First-principles data

We ran r²SCAN-D4/SMD//B3LYP-D4 on the aqueous cleavage of the Si-H bond of Si(SiH3)3-H (a cluster model of silicon) by water (helped by F⁻) (3 additional explicit waters, etchant concentration 1 mol/L, associative mechanism, alternative to the lowest-energy path located) (remark: this method missed its lab check) and found that its Gibbs energy barrier at 25 °C (largest rise from the reactants or any minimum reached first) is 141.7 kJ/mol.

When the aqueous cleavage of the Sc-O bond of Sc(OH)F(H2O)-OSc(OH)2(H2O) (a cluster model of Sc2O3) by HCl (3 further explicit waters, etchant at 1 mol/L, its parts already together, an alternative to the lowest path found, a path on which the metal first binds the new group) is calculated with PBE0-D3(BJ)/SMD//B3LYP-D4 (remark: this method missed its lab check; the vibrations don't confirm a saddle; the metal has fewer neighbors than in many solids, so may react far more easily than its film; the metal may hold too few waters; ωB97M-V's barriers on metals are below measured ones; forms with a further bridge, which can be much lower, were left out), the Gibbs energy barrier at 25 °C (largest rise from the reactants or any minimum reached first) is 55.8 kJ/mol.

We ran LC-ωPBE-D3(BJ)/SMD//B3LYP-D4 on the aqueous cleavage of the Si-O bond of Si(CH3)-O at a corner of the cage Si4O6, whose other corners bear H (a cluster model of a low-k organosilicate) by water (helped by H3PO4) (3 additional explicit waters, etchant concentration 1 mol/L, associative mechanism, alternative to the lowest-energy path located) (remark: this method missed its lab check) and found that its Gibbs energy barrier at 25 °C (largest rise from the reactants or any minimum reached first) is 71.2 kJ/mol.

When the cleavage of the Si–N bond of the silicon nitride cluster model Si(NH2)2(OH)-NHSiH3 by HF in aqueous solution (1 M etchant, 3 more waters treated explicitly, associative channel) is calculated with ωB97M-V/SMD//B3LYP-D4 (remark: this method missed its lab check; probably overstates the barrier, as another protonated group would leave first; ωB97M-V's Si-N barriers are far below those from measured etch rates), the Gibbs energy barrier at 25 °C (largest rise from the reactants or any minimum reached first) is 52.3 kJ/mol and the log10 of the Eyring rate per bond in s⁻¹ (25 °C, 1 mol/L of etchant) is 3.6.

When P–O bond cleavage in PO(OH)2-OSi(OH)3 (a cluster model of phosphosilicate glass) by HF in aqueous solution (3 additional explicit waters, etchant concentration 1 mol/L, associative mechanism, alternative to the lowest-energy path located) is calculated with LC-ωPBE-D3(BJ)/SMD//B3LYP-D4 (remark: this method missed its lab check), the Gibbs energy barrier at 25 °C (largest rise from the reactants or any minimum reached first) is 118.2 kJ/mol.

When cleavage of the Si–C bond in SiF3-CH3, a molecular model of low-k organosilicate glass, by aqueous HF (1 M etchant, 4 more waters treated explicitly, associative channel) is calculated with LC-ωPBE-D3(BJ)/SMD//B3LYP-D4 (remark: this method missed its lab check), the Gibbs energy barrier at 25 °C (largest rise from the reactants or any minimum reached first) is 142.6 kJ/mol and the log10 of the Eyring rate per bond in s⁻¹ (25 °C, 1 mol/L of etchant) is -12.2.

When the reaction of HF with SiF3–OSi(OH)3 (model compound for SiO2) that cleaves the Si–O linkage in aqueous solution (1 M etchant, 3 more waters treated explicitly, associative channel) is calculated with ωB97M-V/SMD//B3LYP-D4 (remark: this method missed its lab check), the Gibbs energy barrier at 25 °C (largest rise from the reactants or any minimum reached first) is 27.2 kJ/mol and the log10 of the Eyring rate per bond in s⁻¹ (25 °C, 1 mol/L of etchant) is 8.0.

We ran r²SCAN-D4/SMD//B3LYP-D4 on Si–N bond cleavage by aqueous OH⁻ in the silicon nitride cluster model Si(NH2)2(OH)-NH2 (1 M etchant, 3 more waters treated explicitly, associative channel) (remark: this method missed its lab check; ωB97M-V's Si-N barriers are far below those from measured etch rates) and found that its Gibbs energy barrier at 25 °C (largest rise from the reactants or any minimum reached first) is 60.4 kJ/mol and its log10 of the Eyring rate per bond in s⁻¹ (25 °C, 1 mol/L of etchant) is 2.2.